Q: What does HSE06 hybrid DFT give for NbMnNiAl in #216?
A: The calculated E_g is 0.0 eV.

Q: What does TM give for Cu5SnSi in #123?
A: The calculated E_g is 0.0 eV.

Task: estimate the r2SCAN+rVV10 result for MoCr2AlC2 in #194.
Answer: calculated E_g 0.0 eV

Q: What does r2SCAN+rVV10 give for VNO2F6 in #65?
A: The calculated E_g is 3.6 eV.

Task: estimate the DD-r2SCANH result for C6Al2Cl10N2S4 in #2 (+2% uniaxial deformation along [001]).
Answer: calculated E_g 2.5 eV

Q: What does HSE06 hybrid DFT give for KAgO2 in #47?
A: The calculated E_g is 2.3 eV.

Task: estimate the GW (G₀W₀@r2SCAN) result for MgCdZn4O6 in #143 (under biaxial strain of +1.5% in the (0001) plane).
Answer: calculated E_g 2.5 eV

Q: What does DFT (PBEsol) give for AuScO2 in #166?
A: The calculated E_g is 1.8 eV.